## Zr4SiC2P (space group P-6m2)
DFT (r2SCAN) results
avg. Bader vol. (Zr): 13.0 Å^3
avg. Bader vol. (Si): 24.4 Å^3
avg. Bader vol. (C): 15.2 Å^3
avg. Bader vol. (P): 21.7 Å^3

## UMgRbBr<sub>6</sub> (space group P-31c)
r2SCAN+U results
electron mass m* in the basal (ab) plane: 4.2 mₑ

## Ga<sub>2</sub>InMg<sub>3</sub>Ca<sub>3</sub> (space group P-62m)
DFT (r2SCAN) results
lightness (L*): 82
redness (a*): 4
b*: -1
CIE 1976 a,b chroma: 4

## TcBi<sub>2</sub>CaO<sub>6</sub> (space group P2<sub>1</sub>/c)
DFT (r2SCAN) results
magnitude of the spin contribution to the technetium magnetic moment in the presence of SOC: 1.71 Bohr magnetons

## Si (space group Pbam)
DFT (r2SCAN) results
hole effective mass along c: 0.13 mₑ
m*<sub>h</sub>,b: 0.70 mₑ
effective mass of holes in the a direction: 0.93 mₑ
measured: Si (Fd-3m): hole mass = 0.49 m_e (300 K); Si (phase not stated): hole mass = 0.16 m_e (smallest effective mass)

## TiY<sub>2</sub>S<sub>5</sub> (space group Pnma)
r2SCAN shifted to the HSE06 gap results
refractive index along the a axis at 589 nm: 3.40
b-axis refractive index at 589 nm: 3.88
index of refraction along c at a wavelength of 589 nm: 3.48

## Ag<sub>2</sub>SO<sub>3</sub> (space group P2<sub>1</sub>/c)
r2SCAN shifted to the HSE06 gap results
direct absorption edge (α = 1 μm⁻¹): 3.55 eV
theoretical absorption onset relative to the band gap: 0.04 eV
direct absorption edge (α = 10 μm⁻¹): 3.88 eV
direct absorption coefficient at 589 nm: 0.00 per μm
photovoltaic efficiency limit of a 0.5 μm film from direct optical transitions: 1.0 %

## Ir<sub>2</sub>MgSi (space group Fm-3m)
DFT (r2SCAN) results
distance between the nearest iridium and silicon atoms: 2.59 Å
distance between the nearest magnesium and iridium atoms: 2.59 Å